Computed values

formula	space group	method	energy separation between the two highest valence bands [eV]
C6H10O5	C2	r2SCAN+rVV10	0.25
ordered Sr0.75Ca0.25Se	P4/mmm	r2SCAN+rVV10	0.00
BaCaSi	Pnma	r2SCAN	0.04
stillwellite-type barium borophosphate	-	r2SCAN	0.36
C12H11NO2S2	P-1	r2SCAN+rVV10	0.15
C12H16Cl2O3S	P-1	r2SCAN+rVV10	0.10
Ag8TiS6	Pmn21	r2SCAN	0.00
Ir2 Sb2 Sc1 V1	Pmn21	r2SCAN	0.22